Simulation summary

## first intermediate in the aqueous cleavage of the Ga-O bond of Ga(OH)2(H2O)-OIn(OH)2(H2O) (a cluster model of an oxide of In, Ga, Zn or Sn, such as IGZO or ITO) by HF2⁻, 3 further explicit waters, etchant at 1 mol/L, a path on which the metal first binds the new group; at this point: with the bond whole and a new group other than water on the metal
B3LYP-D4/C-PCM results
∠(new ligand–central atom–leaving group): 89 degrees